DFT results

Within r²SCAN, K2W(O2)4 (space group R-3c) is found to have a 3p orbital population per K atom (occupied states) of 6.0, an occupied K 3p band center relative to the valence band maximum of -11.76 eV, a 5d orbital population per W atom (occupied states) of 2.9, an occupied W 5d band center relative to the valence band maximum of -4.54 eV, a 2p orbital population per O atom (occupied states) of 4.4 and an occupied O 2p band center relative to the valence band maximum of -3.55 eV. Within r²SCAN, rhombohedral BaRh$_2$IrGa$_4$ (space group R$\bar{3}$m) is found to have a σ$_{abs}$/V for a small spherical nanoparticle in water at λ = 400–700 nm of 19 μm²/μm³ and a σ$_{abs}$/V for a small spherical nanoparticle in water at λ = 700–1350 nm of 7.1 μm²/μm³. Ca2AgSbS4 (space group Fmm2) was studied in r²SCAN, where its occupied S 3p band center relative to the valence band maximum equals -3.07 eV. Within r²SCAN, orthorhombic Sc$_5$Ni$_2$Al$_4$ (space group Pbam) is found to have a bare plasma frequency ω$_{pl}$ of 3.09 eV, a root-mean-square Fermi velocity of 3.28 ×10⁵ m/s, a resistivity–mean free path product (ρλ) of 19.1 ×10⁻¹⁶ Ω m², a lowest free-carrier plasma energy of 1.61 eV, a largest intraband plasma frequency of 4.37 eV and a ρ$_{0λ}$ along the best axis of 11.5 ×10⁻¹⁶ Ω m².